Simulation summary

CaMg₂Bi₂ (P-3m1, #164), (0001) surface plane, 15.2 Å thin film
functional: PBEsol
surface energy: 0.55 J/m²

InAl₄P₃As₂ (Imm2, #44), (100) surface plane, 6.0 Å thin film
functional: PBEsol
surface energy: 0.90 J/m²